Computed values

compound & symmetry & system & method & result \\
\hline
monoclinic ordered NbAs₀.₅P₀.₅ & Pc, no. 7 & under biaxial strain of -3% in the (001) plane & GGA-PBEsol & longest As bond length in the first coordination shell 2.583 angstrom; strain perpendicular to the (001) plane 3.256 % \\
orthorhombic ordered In₀.₂₅Ga₀.₇₅As & Amm2, no. 38 & under biaxial strain of +4.5% in the (001) plane & r²SCAN & longest As bond length in the first coordination shell 2.639 angstrom; strain perpendicular to the (001) plane -4.195 % \\
Ga3AlAs4 & Pm & -1% biaxial strain in the (001) plane & GGA-PBEsol & longest As bond length in the first coordination shell 2.471 angstrom; strain perpendicular to the (001) plane 0.453 % \\
GaAl3As4 & P2/m & -1% biaxial strain in the (100) plane & GGA-PBE & longest As bond length in the first coordination shell 2.703 angstrom; strain perpendicular to the (100) plane 0.864 % \\